First-principles data

1. amorphous In-Ga mixed oxide with a molar In-to-Ga ratio of 2:1, O atom (bonded to 3 In and 1 Ga; to 2 In and 1 Ga without the defect; 3.69 Å from the defect) at interstitial H (charge +1; as a hydroxyl; nearest metals In at 2.6 Å, In at 2.8 Å, In at 2.8 Å, Ga at 3.3 Å and In at 3.6 Å): r2SCAN (remark: such values missed their lab check; a learned potential made the glass) electric quadrupole coupling constant C_Q of the O-17 nucleus 2.82 MHz, asymmetry parameter η of the electric field gradient tensor 0.27
2. amorphous In-Ga-Zn oxide (In:Ga:Zn = 2:3:1), O atom (bonded to 1 In, 1 Ga and 1 Zn; 2.90 Å from the defect) at an O vacancy holding one H (charge -1; as H on metal; the missing O was bonded to 2 In, 1 Ga and 1 Zn; nearest metals In at 1.7 Å, Zn at 2.2 Å, Ga at 2.3 Å, In at 3.1 Å and Ga at 3.4 Å): HSE06 on r²SCAN geometries (remark: such values missed their lab check; a learned potential made the glass; it may ionize in a larger cell; metals trap two of the electrons, and in HSE06 such forms are almost never as stable as charge +1) electric quadrupole coupling constant C_Q of the O-17 nucleus 5.07 MHz
3. amorphous In-Ga-Zn oxide (In:Ga:Zn = 3:2:1), O atom (bonded to 1 In, 1 Ga and 1 Zn; 3.28 Å from the defect) at an O vacancy holding two H (charge +2; as one H on metal and a hydroxyl; the missing O was bonded to 1 In, 1 Ga and 1 Zn; nearest metals Zn at 1.9 Å, Ga at 1.9 Å, In at 2.3 Å, Ga at 3.3 Å and In at 3.7 Å): r2SCAN (remark: such values missed their lab check; a learned potential made the glass) electric quadrupole coupling constant C_Q of the O-17 nucleus -3.47 MHz, asymmetry parameter η of the electric field gradient tensor 0.73
4. amorphous In-Zn mixed oxide with a molar In-to-Zn ratio of 1:1, O atom (neighbours Zn at 1.85 Å (which has 3 O), Zn at 2.01 Å (4 O), Zn at 2.07 Å (4 O), In at 2.09 Å (5 O); 3.67 Å from the defect) at an O vacancy (charge +2; the missing O was bonded to 1 In and 2 Zn; nearest metals Zn at 2.0 Å, In at 2.1 Å, Zn at 2.4 Å, Zn at 3.4 Å and Zn at 3.4 Å): HSE06 on r²SCAN geometries (remark: such values missed their lab check; a learned potential made the glass; includes a lasting rearrangement of the glass; the sign means little, as η is near 1) electric quadrupole coupling constant C_Q of the O-17 nucleus 2.97 MHz, asymmetry parameter η of the electric field gradient tensor 0.99
5. amorphous Ga-Zn mixed oxide with a molar Ga-to-Zn ratio of 2:1, O atom (bonded to 2 Ga and 1 Zn; 3.87 Å from the defect) at an O vacancy with one H 4.1 Å away (charge -1; as H on metal; the missing O was bonded to 2 Ga and 1 Zn; the metals nearest to the vacant site are Zn at 1.3 Å, Ga at 1.4 Å, Ga at 2.5 Å, Ga at 3.3 Å and Ga at 3.7 Å): HSE06 on r²SCAN geometries (remark: such values missed their lab check; a learned potential made the glass; metals trap two of the electrons; includes a lasting rearrangement of the glass) electric quadrupole coupling constant C_Q of the O-17 nucleus 6.22 MHz
6. amorphous In-Zn mixed oxide with a molar In-to-Zn ratio of 2:1, O atom (bonded to 3 In; to 4 In without the defect; 2.29 Å from the defect) at an O vacancy holding two H (charge 0; as two H on metals; the missing O was bonded to 3 In and 1 Zn; nearest metals In at 2.0 Å, In at 2.1 Å, In at 2.4 Å, Zn at 2.7 Å and In at 3.3 Å): HSE06 on r²SCAN geometries (remark: such values missed their lab check; a learned potential made the glass) electric quadrupole coupling constant C_Q of the O-17 nucleus 3.48 MHz
7. amorphous In-Ga-Zn oxide (In:Ga:Zn = 10:1:1), O atom (bonded to 4 In; 3.09 Å from the defect) (the lower in coupling of 2 such) at an O vacancy holding two H (charge +2; as one H on metal and a hydroxyl; the missing O was bonded to 2 In and 1 Ga; nearest metals Ga at 1.8 Å, In at 2.0 Å, In at 2.3 Å, In at 3.2 Å and In at 3.5 Å): r2SCAN (remark: such values missed their lab check; a learned potential made the glass) electric quadrupole coupling constant C_Q of the O-17 nucleus -1.73 MHz, asymmetry parameter η of the electric field gradient tensor 0.72
8. amorphous Ga2O3 (a-Ga2O3), O atom (bonded to 3 Ga at 1.88 to 1.90 Å), defect-free, quenched sample 6: HSE06 on r²SCAN geometries (remark: such values missed their lab check; a learned potential made the glass) electric quadrupole coupling constant C_Q of the O-17 nucleus 4.73 MHz
9. amorphous Ga-Zn oxide (Ga:Zn = 1:1), O atom (neighbours Ga at 1.81 Å (which has 4 O), Zn at 1.92 Å (4 O), Zn at 2.01 Å (4 O); 3.58 Å from the defect) at an O vacancy holding one H (charge -1; as H on metal; the missing O was bonded to 2 Ga and 2 Zn; nearest metals Ga at 1.7 Å, Zn at 2.1 Å, Ga at 2.3 Å, Zn at 2.4 Å and Zn at 2.8 Å): HSE06 on r²SCAN geometries (remark: such values missed their lab check; a learned potential made the glass; it may ionize in a larger cell; metals trap two of the electrons) electric quadrupole coupling constant C_Q of the O-17 nucleus 5.62 MHz, asymmetry parameter η of the electric field gradient tensor 0.27
10. amorphous In-Ga mixed oxide with a molar In-to-Ga ratio of 1:2, O atom (bonded to 2 In and 2 Ga at 1.94 to 2.23 Å), defect-free, quenched sample 4: r2SCAN (remark: such values missed their lab check; a learned potential made the glass) electric quadrupole coupling constant C_Q of the O-17 nucleus -2.85 MHz, asymmetry parameter η of the electric field gradient tensor 0.36
11. amorphous In-Zn mixed oxide with a molar In-to-Zn ratio of 5:1, O atom (bonded to 4 In at 2.09 to 2.38 Å), defect-free, quenched sample 5: r2SCAN (remark: such values missed their lab check; a learned potential made the glass) electric quadrupole coupling constant C_Q of the O-17 nucleus 3.26 MHz, asymmetry parameter η of the electric field gradient tensor 0.43
12. amorphous indium gallium zinc oxide with an atomic ratio of In:Ga:Zn = 5:1:6, O atom (bonded to 1 In and 3 Zn at 1.97 to 2.10 Å), defect-free, quenched sample 5: r2SCAN (remark: such values missed their lab check; a learned potential made the glass) electric quadrupole coupling constant C_Q of the O-17 nucleus -2.89 MHz, asymmetry parameter η of the electric field gradient tensor 0.86
13. amorphous indium gallium zinc oxide with an atomic ratio of In:Ga:Zn = 3:1:1, O atom (bonded to 4 In; 2.41 Å from the defect) at an O vacancy with one H 3.4 Å away (charge -1; as H on metal; the missing O was bonded to 2 In, 1 Ga and 1 Zn; the metals nearest to the vacant site are In at 1.9 Å, In at 1.9 Å, In at 2.5 Å, Zn at 2.5 Å and Ga at 3.3 Å): HSE06 on r²SCAN geometries (remark: such values missed their lab check; a learned potential made the glass; metals trap two of the electrons, and in HSE06 such forms are almost never as stable as charge +1) electric quadrupole coupling constant C_Q of the O-17 nucleus 1.70 MHz
14. amorphous In-Ga mixed oxide with a molar In-to-Ga ratio of 1:1, O atom (bonded to 2 In and 1 Ga; 3.85 Å from the defect) at two interstitial H from a split H2 (charge 0; as one H on metal and a hydroxyl; the metals nearest to either H are In at 1.8 Å, Ga at 2.3 Å, In at 2.7 Å, In at 2.7 Å and In at 2.8 Å): LAK on r²SCAN geometries (remark: such values missed their lab check; a learned potential made the glass; the sign means little, as η is near 1) electric quadrupole coupling constant C_Q of the O-17 nucleus -5.35 MHz
15. a-InGaZnO4 (low density, 5.53 g/cc), O atom (of a hydroxyl; neighbours Ga at 1.90 Å (which has 5 O), Zn at 2.10 Å (4 O), Zn at 2.13 Å (4 O); H at 0.993 Å; 0.99 Å from the defect) at interstitial H (charge +1; as a hydroxyl; nearest metals Ga at 2.3 Å, Zn at 2.4 Å, Zn at 2.5 Å, Zn at 2.5 Å and Ga at 2.9 Å): r2SCAN (remark: such values missed their lab check; a learned potential made the glass) electric quadrupole coupling constant C_Q of the O-17 nucleus -5.22 MHz, asymmetry parameter η of the electric field gradient tensor 0.77
16. amorphous indium gallium zinc oxide with an atomic ratio of In:Ga:Zn = 2:1:3, O atom (bonded to 2 In, 1 Ga and 1 Zn at 1.85 to 2.41 Å), defect-free, quenched sample 4: HSE06 on r²SCAN geometries (remark: such values missed their lab check; a learned potential made the glass) electric quadrupole coupling constant C_Q of the O-17 nucleus 2.77 MHz
17. amorphous indium gallium zinc oxide with an atomic ratio of In:Ga:Zn = 2:1:2, O atom (neighbours Ga at 1.93 Å (which has 4 O), Ga at 1.95 Å (3 O), Zn at 2.01 Å (4 O), In at 2.55 Å (6 O); 3.16 Å from the defect) at interstitial H (charge -1; as H on metal; nearest metals Ga at 1.6 Å, Ga at 1.9 Å, Zn at 3.1 Å, In at 3.1 Å and Ga at 3.4 Å): HSE06 on r²SCAN geometries (remark: such values missed their lab check; a learned potential made the glass; usually not the lowest form at this charge; includes a lasting rearrangement of the glass) electric quadrupole coupling constant C_Q of the O-17 nucleus 4.70 MHz, asymmetry parameter η of the electric field gradient tensor 0.18
18. amorphous Ga-Zn mixed oxide with a molar Ga-to-Zn ratio of 5:1, O atom (bonded to 3 Ga; 2.35 Å from the defect) at interstitial H (charge -1; as a hydroxyl; nearest metals Ga at 2.4 Å, Ga at 2.5 Å, Ga at 2.6 Å, Ga at 3.1 Å and Ga at 3.2 Å): LAK on r²SCAN geometries (remark: such values missed their lab check; a learned potential made the glass; metals trap two of the electrons; includes a lasting rearrangement of the glass) electric quadrupole coupling constant C_Q of the O-17 nucleus 5.53 MHz
19. amorphous In-Zn mixed oxide with a molar In-to-Zn ratio of 1:2, O atom (bonded to 2 In and 2 Zn; 3.68 Å from the defect) at interstitial H (charge +1; as a hydroxyl; nearest metals Zn at 2.5 Å, Zn at 2.5 Å, Zn at 2.7 Å, Zn at 2.7 Å and In at 2.8 Å): r2SCAN (remark: such values missed their lab check; a learned potential made the glass) electric quadrupole coupling constant C_Q of the O-17 nucleus 2.60 MHz, asymmetry parameter η of the electric field gradient tensor 0.51
20. amorphous In-Ga oxide (In:Ga = 1:5), O atom (bonded to 3 Ga; 2.68 Å from the defect) at an O vacancy holding one H (charge -1; as H on metal; the missing O was bonded to 3 Ga; nearest metals Ga at 1.9 Å, Ga at 2.1 Å, Ga at 2.2 Å, Ga at 3.2 Å and Ga at 3.3 Å): r2SCAN (remark: such values missed their lab check; a learned potential made the glass; metals trap two of the electrons, and in HSE06 such forms are almost never as stable as charge +1) electric quadrupole coupling constant C_Q of the O-17 nucleus 5.59 MHz, asymmetry parameter η of the electric field gradient tensor 0.08
21. amorphous indium gallium zinc oxide with an atomic ratio of In:Ga:Zn = 4:2:3, O atom (bonded to 2 In, 1 Ga and 1 Zn; 3.08 Å from the defect) at an O vacancy (charge 0; the missing O was bonded to 1 In, 1 Ga and 2 Zn; nearest metals Ga at 1.5 Å, Zn at 1.7 Å, Zn at 2.1 Å, In at 2.4 Å and Zn at 3.4 Å): HSE06 on r²SCAN geometries (remark: such values missed their lab check; a learned potential made the glass; the sign means little, as η is near 1) electric quadrupole coupling constant C_Q of the O-17 nucleus 2.36 MHz
22. amorphous In-Ga-Zn oxide (In:Ga:Zn = 1:1:4), O atom (bonded to 1 Ga and 2 Zn; 2.66 Å from the defect) at an O vacancy holding two H (charge +2; as one H on metal and a hydroxyl; the missing O was bonded to 2 In and 2 Zn; nearest metals In at 1.9 Å, Zn at 2.1 Å, Zn at 2.2 Å, Ga at 3.1 Å and In at 3.2 Å): r2SCAN (remark: such values missed their lab check; a learned potential made the glass) electric quadrupole coupling constant C_Q of the O-17 nucleus 4.57 MHz, asymmetry parameter η of the electric field gradient tensor 0.05